Simulation summary

r²SCAN+rVV10 run on SiH2 on trimethylsilylated α-cristobalite SiO2(101) (2.4 OSiMe3 and 2.4 OH per nm²), adsorbed without dissociation, 0.61/nm² (remark: not checked against measurements; distant slab atoms move, so it may depend on the cell's size; one of several forms of this termination; at best metastable, as a reacted form is lower in r2SCAN+rVV10) finished: energy of adsorption, negative when adsorption is favorable = -1.14 eV